compound  system  method  remark  result
the gas-phase reaction HfCl4 + Si(CH3)(OSiH3)3 → Hf(CH3)Cl3 + SiCl(OSiH3)3  second reactant: a molecular model of a methyl; surface modeled: a low-k organosilicate  CCSD(T)//ωB97X-D3(BJ)  not checked against measurements  ΔH_rxn at 298 K 93.7 kJ mol⁻¹
gas-phase reaction SiI3N(CH3)2 → CH3NCH2 + SiHI3  -  r2SCAN-D4//PBE0-D3(BJ)  not checked against measurements  enthalpy of reaction at 298 K 163.0 kJ mol⁻¹
gas-phase reaction CHCCHCCHCHO → CHCCHCCH + HCO  -  r2SCAN-D4//PBE0-D3(BJ)  not checked against measurements  enthalpy of reaction at 298 K 278.4 kJ mol⁻¹
the gas-phase reaction RhCl(CO)2 → RhCl(CO) + CO  -  RPBE//PBE0-D3(BJ)  not checked against measurements; spin-orbit coupling is treated only roughly  enthalpy of reaction at 298 K 215.3 kJ mol⁻¹
the gas-phase reaction Rh(thd)(C2H4)2 + NH3 → Rh(NH2)(C2H4)2 + Hthd  thd: 2,2,6,6-tetramethyl-3,5-heptanedionato  ωB97M-V//PBE0-D3(BJ)  not checked against measurements  enthalpy of reaction at 298 K 171.6 kJ mol⁻¹; ΔrG (298 K, 1 bar) 154 kJ mol⁻¹; ΔrG (500 K, 1 bar) 140 kJ mol⁻¹; ΔrG (700 K, 1 bar) 126 kJ mol⁻¹
the gas-phase reaction MoF4 + H2 → MoHF3 + HF  -  PBE0-D3(BJ)  not checked against measurements  enthalpy of reaction at 298 K 60.1 kJ mol⁻¹; reaction entropy at 298 K and 1 bar 22 J/(mol K)
the gas-phase reaction cyclo[C(CH3)CH2CH2CH2CH] → cyclo[C(CH3)CHCH2CH2CH] + H  -  PBE0-D3(BJ)  not checked against measurements  enthalpy of reaction at 298 K 336.7 kJ mol⁻¹; reaction entropy at 298 K and 1 bar 126 J/(mol K)
gas-phase reaction InH2(NHMe) → InH3 + HN=CH2  -  ωB97M-V//PBE0-D3(BJ)  not checked against measurements  enthalpy of reaction at 298 K 122.4 kJ mol⁻¹; ΔrG (298 K, 1 bar) 81 kJ mol⁻¹; ΔrG (500 K, 1 bar) 53 kJ mol⁻¹; ΔrG (700 K, 1 bar) 26 kJ mol⁻¹
gas-phase silylation Ru(CH3)Cp(CO)2 + SiH4 → Ru(SiH3)Cp(CO)2 + CH4  -  ωB97M-V//ωB97X-D3(BJ)  not checked against measurements  ΔH_rxn at 298 K -129.3 kJ mol⁻¹; ΔG_rxn (100 °C, 1 bar) -127.6 kJ mol⁻¹; ΔG_rxn (200 °C, 1 bar) -126.9 kJ mol⁻¹; ΔG_rxn (300 °C, 1 bar) -126.2 kJ mol⁻¹; ΔG_rxn (400 °C, 1 bar) -125.4 kJ mol⁻¹
gas-phase reaction Ti(vinyl)(NMe2)3 → TiH(NMe2)3 + C2H2  -  ωB97M(2)//PBE0-D3(BJ)  not checked against measurements  enthalpy of reaction at 298 K 176.9 kJ mol⁻¹
gas-phase protolysis Cu(acac)2 + CH3OH → Cu(CH3O)(acac) + Hacac  Hacac: acetylacetone (enol), acac: acetylacetonate  ωB97M-V//ωB97X-D3(BJ)  this method missed its lab check on transition metals' reaction enthalpies  ΔH_rxn at 298 K 104.0 kJ mol⁻¹; ΔG_rxn (100 °C, 1 bar) 87.4 kJ mol⁻¹; ΔG_rxn (200 °C, 1 bar) 83.1 kJ mol⁻¹; ΔG_rxn (300 °C, 1 bar) 78.9 kJ mol⁻¹; ΔG_rxn (400 °C, 1 bar) 74.7 kJ mol⁻¹
gas-phase reaction SiH2I2 → SiH2I + I  -  RPBE//PBE0-D3(BJ)  not checked against measurements  enthalpy of reaction at 298 K 261.9 kJ mol⁻¹
gas-phase abstraction Ta((CH3)3CN)(N(CH3)2)3 + H → Ta(CH3C(CH2)(CH3)N)(N(CH3)2)3 + H2  -  r2SCAN-D4//ωB97X-D3(BJ)  the same calculation in ωB97M-V missed its lab check on transition metals' reaction enthalpies  ΔH_rxn at 298 K -21.0 kJ mol⁻¹
the gas-phase reaction Ir(iPr-amd)(cod) + H2 → IrH(cod) + HiPr-amd  cod: 1,5-cyclooctadiene, iPr-amd: N,N'-diisopropylacetamidinato  ωB97M-V//PBE0-D3(BJ)  not checked against measurements  enthalpy of reaction at 298 K 168.5 kJ mol⁻¹; ΔrG (298 K, 1 bar) 139 kJ mol⁻¹; ΔrG (500 K, 1 bar) 118 kJ mol⁻¹; ΔrG (700 K, 1 bar) 97 kJ mol⁻¹
gas-phase reaction BiH2(OMe) → BiH + MeOH  -  ωB97M-V//PBE0-D3(BJ)  not checked against measurements; spin-orbit coupling is treated only roughly  enthalpy of reaction at 298 K -0.2 kJ mol⁻¹; ΔrG (298 K, 1 bar) -40 kJ mol⁻¹; ΔrG (500 K, 1 bar) -67 kJ mol⁻¹; ΔrG (700 K, 1 bar) -94 kJ mol⁻¹
the gas-phase reaction WI3 → WI2 + I  -  r2SCAN+rVV10//PBE0-D3(BJ)  not checked against measurements  enthalpy of reaction at 298 K 298.4 kJ mol⁻¹